Calculated properties

Crystal	Space group	System	Method	Calculated VBM–CBM gap [eV]	observed
triclinic BAs3O6	P-1	-	HSEsol	5.31	-
Be8Se9	C2/c	-	HSE06	2.23	-
In2IrO6	P42/mnm	-	HSE06	1.19	-
trigonal ordered Hg0.5Cd0.5S	P3m1	-	r2SCAN+rVV10	0.55	-
monoclinic Bi3Y7O10Cl10	Pm	-	r²SCAN	4.31	-
tetragonal Ag2Si2O5	I4/mcm	-	HSE06	2.97	-
hexagonal silicon mononitride (SiN)	P63/mmc	-	r²SCAN	1.61	-
rhombohedral TcSi15N32	R-3	-	HSE06	2.77	-
NaLiTlMgSbSe4	P63mc	-	HSE06	1.10	-
BaAu2SnSe4	I222	-	HSE06	1.42	-
WSi2N4	R-3m	-	evGW0	2.89	-
CsPt2Te3	R-3m	-	HSE06	1.11	-
Bi3AsO6	P-1	-	HSE06	3.48	-
rhombohedral RhPt7O15Cl	R3	-	B3LYP	1.06	-
Ru2TaIn	Fm-3m	start: HSE06	GW (G0W0 from HSE06)	0.05	-
rhombohedral TaLiS2	R3m	-	HSE06+D3	1.22	-
Pb4Sb5AsO18Br2	P3	-	HSE06+D3	2.83	-
rhombohedral AlNa2O2	R-3m	-	r²SCAN	0.00	-
tetragonal NbMgTl3K8O3F12	I4mm	-	HSE06	3.00	-
Cs9Rb10In(N3)20	P1	-	HSE06	4.55	-
rhombohedral LaKTe2	R-3m	-	r2SCAN+rVV10	1.91	-
monoclinic SrK6Si4O12	C2/m	-	HSE06	5.62	-
monoclinic PbSrSiO5	C2/c	-	HSE06	3.11	-
rhombohedral RuTi16Mg15O48	R3	-	G0W0 with spin-orbit coupling	2.80	-
LiMoIn26P26	F-43m	-	HSE06	0.40	-
orthorhombic Hf2O9As2	Cmce	-	r²SCAN	4.96	-
cubic Sn3PdCa24O32	Pm-3m	-	DD-r2SCANH with spin-orbit coupling	5.45	-
monoclinic IrIn15Si8O40	P2	-	an optimally tuned hybrid with spin-orbit coupling	2.98	-
CaCdFeGaO5	P212121	-	r²SCAN	1.39	-
rhombohedral Cd7Te6S	R3m	-	DD-r2SCANH with spin-orbit coupling	1.16	-
beta-GaS	P63/mmc	-	G0W0 with spin-orbit coupling	2.71	band gap = 2.5 eV
monoclinic CdLiNaGeO4	Pc	-	HSE06	3.96	-